Computed values

1. Pt₃Ga₄Ge₃ (Im3̄m): DFT-r2SCAN formation energy from the elements -0.3 eV/atom
2. InAlSb₂ (Pmc2₁), (120) face: r2SCAN+rVV10 surface energy 0.6 J/m2
3. LiSrBiMoO₆ (R3): DFT-HSE06 computed energy gap 3.1 eV
4. AlPoI (Pnma): DFT-HSE06 computed energy gap 2.7 eV
5. ZrWMn (Imma): DFT-r2SCAN calculated density 10.81 g/cc, formation energy with respect to competing phases 72 meV/atom, cohesive energy per atom 5.71 eV/atom, DOS at EF 0.52 per eV per atom
6. La₃NiGeS₇ (P1): DFT-r2SCAN formation energy from the elements -1.8 eV/atom
7. CuMg₂₄Cd₇O₃₁F (Cm): r2SCANh computed Eg (with SOC) 2.02 eV, calculated density 3.97 g/cc, formation energy with respect to competing phases 129 meV/atom
8. Tl₂Ta₃HS₆ (P6₃/mcm): r2SCAN+rVV10 shear modulus 30 GPa, modulus of elasticity in tension 77 GPa
9. NaRhSn (P4/nmm), (100) face: RPBE adsorption energy of CO calculated with the RPBE functional -1.89 eV
10. Ti₇Sn₁₆TeO₄₈ (Cmmm): HSEsol average volume per atom 11 Å^3/atom
11. Ti₅Mo₂Zn₂C₆ (R3̄m): DFT-r2SCAN average volume per atom 11 Å^3/atom
12. Cs₃Mg₃CH₃Br₈ (Ama2): r2SCAN+rVV10 shear modulus 9 GPa, modulus of elasticity in tension 23 GPa
13. Ca₂MgCl₆ (C2/m): r2SCAN+rVV10 average volume per atom 25 Å^3/atom
14. Sr₃PbSe₄ (Pm3̄m): r2SCAN+rVV10 computed energy gap 1.6 eV
15. TiSi3O8 (P2): the study of doping limits (r2SCAN, against HSE06's band edges) n-type pinning energy below the CBM -0.20 eV
16. MgCdGe₂As₄ (I4̄): r2SCAN+rVV10 magnetization M 0.0 μB/atom